Computed values

crystal & system & method & remark & result \\
\hline
α-cristobalite SiO$_2$(101) with 4.9 Q3 silanols (single Si-OH) per nm² & reaction O-SiMe3* + GaMe3 → O-GaMe2* + SiMe4 (inhibitor's displacement; following O-H* + SiMe3(NMe2) → O-SiMe3* + HNMe2; the grafted Si is bonded to one O of the surface), lateral cell area of 1.63 nm² & rev-vdW-DF2//r2SCAN+rVV10 & not checked against measurements & E$_{ads}$ before reaction (negative = bound) -0.69 eV; reaction energy ΔE, separated reactants → separated products 0.09 eV; reaction energy ΔE, separated reactants → separated products, at the most favorable site found -0.13 eV; reaction energy excluding product desorption (separated reactants to adsorbed products) -0.30 eV; desorption energy E$_{des}$ (gaseous product) 0.39 eV \\
clean stepped Si(001)-2×1 with rebonded SB steps & reaction SiH3Cl(g) → SiH2Cl* + H* (dissociative adsorption) at two neighbouring rebonded atoms at a step's foot (bare Si and bare Si), lateral cell area of 4.73 nm² & r2SCAN+rVV10 & not checked against measurements; the steps were kept buckled, though a level form with spins is lower in some methods & E$_{ads}$ before reaction (negative = bound) -0.49 eV \\
a-Si$_3$N$_4$ with coverages of 4.3 nm⁻² for F and 4.3 nm⁻² for NH & etch step (*N)2SiF2 + COF2(g) → (*N)SiF3 + *N(COF) (COF2 breaking the Si-N back bond; once the site has reacted with 1 HF), cleavage of the 1.72 Å bond of the Si initially coordinated by F at 1.58 and 1.58 Å and N at 1.72 and 1.74 Å, cell area 1.16 nm² & RPBE//r2SCAN+rVV10 & not checked against measurements; one patch of a glass that a learned potential made; one site of one small amorphous model; the surface is metastable, as it has a lower form & adsorption energy E$_{ads}$ before reaction (negative = exothermic) 0.03 eV; energy change on forming the product from the separated reactants at the most favourable site identified -0.85 eV \\
otherwise H-passivated C(111) diamond surface & reaction C2H4(g) → C2H4* (addition to dangling bonds; one C atom bonds to the bare site) at a bare C atom, next to an H-covered C atom, in-plane cell area 0.88 nm² & ωB97M-V//r2SCAN+rVV10 with a CCSD(T) cluster correction & not checked against measurements & E$_{ads}$ before reaction (negative = bound) -0.23 eV; energy of the product relative to the separated reactants -0.67 eV \\
fluorinated wurtzite ZnO (10-10) surface with an F coverage of 11.9 nm⁻² & ligand transfer F* + TiCl4 → Cl* + TiFCl3, which hands Cl to a top Zn atom (originally bonded to 4 F and 1 O), A = 1.34 nm² per surface cell & ωB97M-V//r2SCAN+rVV10 & not checked against measurements; a ligand has nearly transferred in the adsorbed state; the surface is metastable, as it has a lower form & E$_{ads}$ before reaction (negative = bound) -1.59 eV \\
β-ZrF$_4$ (-111) facet & ligand transfer F* + BCl3 → Cl* + BFCl2, which hands Cl to a top Zr atom (originally bonded to 6 F), A = 1.80 nm² per surface cell & RPBE//r2SCAN+rVV10 & not checked against measurements & E$_{ads}$ before reaction (negative = bound) 0.39 eV; overall reaction energy, separated reactants to separated products -0.19 eV; E(adsorbed products) − E(separated reactants) 0.05 eV; desorption energy of the product molecule -0.24 eV \\
Cl-covered Si(001)-2×1, with one C atom just under the site & reaction H(g) + Cl* → HCl(g) (abstraction by a radical) at a surface Si atom, 2.36 nm² cell & rev-vdW-DF2//r2SCAN+rVV10 & not checked against measurements & E$_{ads}$ before reaction (negative = bound) -0.07 eV; reaction energy ΔE, separated reactants → separated products -0.50 eV; reaction energy excluding product desorption (separated reactants to adsorbed products) -0.74 eV; desorption energy E$_{des}$ (gaseous product) 0.24 eV \\
amorphous Si$_2$N$_2$O with 1.7 × 10¹⁴ NH$_2$/cm², 3.4 × 10¹⁴ OH/cm² and 3.4 × 10¹⁴ NH/cm² & etch step (*NH)2(*O)Si(OH) + H2O(g) → (*NH)(*O)Si(OH)2 + *NH2 (H2O breaking the Si-N back bond), cleavage of the 1.73 Å bond of the Si initially coordinated by O at 1.62 and 1.66 Å and N at 1.70 and 1.73 Å, cell area 1.18 nm² & r2SCAN+rVV10 & not checked against measurements; one patch of a glass that a learned potential made; one site of one small amorphous model; the surface is metastable, as it has a lower form & adsorption energy E$_{ads}$ before reaction (negative = exothermic) -0.74 eV; energy change on forming the product from the separated reactants at the most favourable site identified -1.04 eV \\
AlN(10-10) surface with one NH$_2$ bonded to each topmost Al atom and one H to each topmost N atom & reaction N-AlMeCl* + H → N-AlCl(CH2)* + H2 (hydrogen abstraction by a radical; following N-H* + AlMe2Cl → N-AlMeCl* + CH4; the grafted Al is bonded to one N and one NH2 of the surface), lateral cell size 0.93 nm² & r2SCAN+rVV10 & not checked against measurements; no other adsorption site was searched & adsorption energy E$_{ads}$ of the reactant (negative = exothermic) -0.19 eV \\
clean Ge$_{0.875}$Sn$_{0.125}$(001)-(2×1) strained to Ge (−1.9%) & reaction SiH2Cl2(g) → SiHCl2* + H* (dissociative adsorption) at the two atoms of one dimer (bare Ge and bare Ge), lateral cell area of 2.56 nm² & r2SCAN+rVV10 & not checked against measurements; one random arrangement of the alloy & E$_{ads}$ before reaction (negative = bound) -0.41 eV; energy of the product relative to the separated reactants -1.65 eV \\
GaN(0001)-(2×2)-Ga_ad, clean surface & reaction AlCl3(g) → AlCl2* + Cl* (dissociative adsorption; AlCl2 goes to the Ga adatom and Cl to the Ga rest atom) at an adatom and the nearest rest atom (bare Ga and bare Ga), lateral cell area of 1.05 nm² & r2SCAN+rVV10 & not checked against measurements & E$_{ads}$ before reaction (negative = bound) -2.45 eV \\
otherwise H-covered Si(001)-2×1 & reaction GeCl4(g) → GeCl3* + Cl* (dissociative adsorption; GeCl3 goes to the Ge atom and Cl to the Si atom) at the two atoms of one dimer (bare Si and bare Ge), 2.36 nm² cell & rev-vdW-DF2//r2SCAN+rVV10 & not checked against measurements & E$_{ads}$ before reaction (negative = bound) -0.43 eV; energy of the product relative to the separated reactants -2.87 eV \\
SnF$_4$ surface with (001) orientation & ligand transfer F* + Al(CH3)3 → CH3* + AlF(CH3)2, which hands CH3 to a top Sn atom (originally bonded to 6 F), A = 1.65 nm² per surface cell & RPBE//r2SCAN+rVV10 & not checked against measurements; its electronic state is in doubt & E$_{ads}$ before reaction (negative = bound) 0.26 eV \\
hydroxylated (001) surface of monoclinic HfO$_2$, bearing 7.6 bridging OH groups per square nanometre & reaction O-H* + Si2Cl6 → O-Si(SiCl3)Cl2* + HCl (first ligand exchange; SiCl3 = trichlorosilyl), lateral cell area of 1.06 nm² & HSE06-D3(BJ)//r2SCAN+rVV10 & not checked against measurements & E$_{ads}$ before reaction (negative = bound) -2.46 eV; reaction energy ΔE, separated reactants → separated products, at the most favorable site found -2.17 eV \\
hydroxylated bixbyite Y2O3(111), with 3.1 bridging OH per nm² & reaction O-H* + SiMe3(NMe2) → O-SiMe3* + HNMe2 (first ligand exchange), 1.94 nm² cell & r2SCAN+rVV10 & not checked against measurements & E$_{ads}$ before reaction (negative = bound) -0.84 eV; reaction energy ΔE, separated reactants → separated products -1.12 eV; reaction energy excluding product desorption (separated reactants to adsorbed products) -2.10 eV; desorption energy E$_{des}$ (gaseous product) 0.98 eV \\
fluorinated α-Al2O3(0001), with 15.3 bridging F per nm² & etch step *AlF3 + HCl(g) → *AlF3-Cl + H (on 1 O) (HCl splitting its H-Cl bond), A = 1.37 nm² per surface cell & ωB97M-V//r2SCAN+rVV10 & not checked against measurements & E$_{ads}$ before reaction (negative = bound) -0.15 eV \\
α-AlF$_3$(01-12) at the hexacoordinated surface site & ligand transfer F* + Hacac → acac* + HF, which hands acac to a top Al atom (originally bonded to 6 F), A = 1.92 nm² per surface cell & r2SCAN+rVV10 & not checked against measurements & E$_{ads}$ before reaction (negative = bound) -2.41 eV; E(adsorbed products) − E(separated reactants) -2.38 eV; ΔE$_r$ between separated reactants and separated products, surface in its lowest-lying structure found -1.25 eV \\
otherwise hydrogen-covered Si$_{0.75}$Ge$_{0.25}$(001)-(2×1) surface, epitaxially strained to the Si lattice parameter (−1.0%) & reaction SiHCl3(g) → SiHCl2* + Cl* (dissociative adsorption) at the two atoms of one dimer (bare Si and bare Si), lateral cell area of 2.36 nm² & HSE06-D3(BJ)//r2SCAN+rVV10 & not checked against measurements; one random arrangement of the alloy & E$_{ads}$ before reaction (negative = bound) -0.50 eV; energy of the product relative to the separated reactants -2.61 eV \\
chlorine-passivated germanium (110) surface & reaction SiCl2(g) + Cl* → SiCl3* (insertion in a surface bond) at a surface Ge atom, lateral cell area of 1.36 nm² & ωB97M-V//r2SCAN+rVV10 with a CCSD(T) cluster correction & not checked against measurements; includes the strain of a crowded layer & E$_{ads}$ before reaction (negative = bound) -0.39 eV; energy of the product relative to the separated reactants -1.67 eV \\
bare copper (100) facet & etch step CH3F(g) → CH3 (on 2 Cu) + F (on 2 Cu) (CH3F breaking its C-F bond), A = 1.01 nm² per surface cell & RPBE//r2SCAN+rVV10 & not checked against measurements & E$_{ads}$ before reaction (negative = bound) 0.19 eV; E(product) − E(separated reactants) 0.02 eV \\
fluorinated m-ZrO$_2$(-111) with 18.0 F/nm² & ligand transfer F* + SiCl2(CH3)2 → Cl* + SiFCl(CH3)2, which hands Cl to a top Zr atom (originally bonded to 5 F and 3 O), A = 1.33 nm² per surface cell & rev-vdW-DF2//r2SCAN+rVV10 & not checked against measurements; the starting site has a lower form; the surface is metastable, as it has a lower form & E$_{ads}$ before reaction (negative = bound) -0.46 eV; E(adsorbed products) − E(separated reactants) -0.28 eV; ΔE$_r$ between separated reactants and separated products, surface in its lowest-lying structure found -0.03 eV \\
amorphous InGaZnO$_4$ surface with an OH density of 6.9 nm⁻² & reaction O-SnMe(NMe2)2* + H2O → O-SnMe(NMe2)(OH)* + HNMe2 (co-reactant's ligand exchange; following O-H* + SnMe(NMe2)3 → O-SnMe(NMe2)2* + HNMe2; the grafted Sn is bonded to two O of the surface), lateral cell area of 1.16 nm² & HSE06-D3(BJ)//r2SCAN+rVV10 & not checked against measurements; one patch of a glass that a learned potential made & E$_{ads}$ before reaction (negative = bound) -0.91 eV; reaction energy ΔE, separated reactants → separated products -0.25 eV; reaction energy ΔE, separated reactants → separated products, at the most favorable site found -0.31 eV; reaction energy excluding product desorption (separated reactants to adsorbed products) -0.75 eV; desorption energy E$_{des}$ (gaseous product) 0.50 eV \\
ZnF$_2$ surface with (110) orientation & ligand transfer F* + Al(CH3)3 → CH3* + AlF(CH3)2, which hands CH3 to a top Zn atom (originally bonded to 5 F), A = 1.65 nm² per surface cell & RPBE//r2SCAN+rVV10 & not checked against measurements & E$_{ads}$ before reaction (negative = bound) -0.08 eV; overall reaction energy, separated reactants to separated products 0.11 eV \\
clean Si(001)-2×1 with one Sb atom just underneath the site & reaction BH3(g) → BH2* + H* (dissociative adsorption) at the two atoms of one dimer (bare Si and bare Si), lateral cell area of 2.36 nm² & rev-vdW-DF2//r2SCAN+rVV10 & not checked against measurements & E$_{ads}$ before reaction (negative = bound) -1.74 eV; energy of the product relative to the separated reactants -1.68 eV \\
clean rhodium (111) surface & reaction SiMe3(NMe2) → SiMe3* + NMe2* (dissociative adsorption), lateral cell area of 0.99 nm² & RPBE//r2SCAN+rVV10 & not checked against measurements; its electronic state is in doubt; r2SCAN+rVV10's magnetism here may be an artefact & E$_{ads}$ before reaction (negative = bound) 0.63 eV; energy of the product relative to the separated reactants 0.46 eV \\